First-principles data

When Cr<sub>2</sub>TiGeSe<sub>6</sub> in Fdd2, orthorhombic is calculated with r²SCAN, the density ρ is 5.27 g cm⁻³, the decomposition energy (negative if stable) is 59 meV/atom and the cohesive energy (E<sub>coh</sub>) is 3.87 eV/atom.